First-principles data

Task: estimate the r²SCAN result for HgIrF₆ (space group R3̄).
Answer: ΔHf -1.65 eV atom⁻¹

Task: estimate the HSE06 result for NiSnF₄ (space group C2).
Answer: calculated energy band gap 4.06 eV